Calculated properties

| formula | space group | method | shear modulus G [GPa] | E-modulus [GPa] |
|---|---|---|---|---|
| RuBeGe | #107 | r2SCAN | 149 | 361 |
| Sc2H2S | #164 | r2SCAN | 71 | 173 |
| AgCu2TaSe4 | #111 | r2SCAN | 18 | 45 |
| cubic MgO2 | - | r2SCAN | 94 | 230 |